Calculated properties

Calculations on Ta3V8W (space group R3m) ((0001) plane strained biaxially by -1.2%) with GGA-PBE yield a volume of 14.7 Å³ per atom.

With DFT-LDA, we obtain for InGa3Te2Se2 (space group P3m1) (pressurized to 4 GPa) a volume of 25.1 Å³ per atom.

With r²SCAN, we obtain for Sc4AsN3 (space group Cm) a volume of 17.1 Å³ per atom.

Calculations on PtCoSi2 (space group Pmc2_1) ([100] axis strained uniaxially by -2.4%) with DFT-LDA yield a volume of 12.8 Å³ per atom.